Crystal; Symmetry; Functional; Remark; Result
WSb2O6; P21; DFT-r2SCAN; -; "square root of the per-axis mean-square displacement (MSD) of W at 298 K 0.071 Å; square root of the per-axis mean-square displacement (MSD) of Sb at 298 K 0.093 Å; square root of the per-axis mean-square displacement (MSD) of O at 298 K 0.100 Å"
tetragonal La₂H₅; I4₁/amd, #141; r2SCAN + spin-orbit coupling; The undoped crystal's own electrons and holes change the coefficient by 10 μV/K or more up to 10²¹ per cm³ at 300 K, up to 10²¹ at 600 K and up to 10²¹ at 900 K, and the second set's often at heavier doping and lower temperature too. Those values, of which some even have their sign reversed, hang on the overlap, and on giving electrons and holes the same relaxation time. r2SCAN can close a real gap. HSE06 gives these bands no gap; "intrinsic S at T = 300 K (DOS scattering model) 18 μV/K; intrinsic S at T = 600 K (DOS scattering model) 19 μV/K; intrinsic S at T = 900 K (DOS scattering model) 14 μV/K"